Compound & Space group & Theory & Directional harmonic mean hole mass ⟨1/m$_{h}$*⟩⁻¹ [m0] \\
\hline
Ga$_{2}$TeSe & P3m1 & r2SCAN+D3(BJ) & 0.202 \\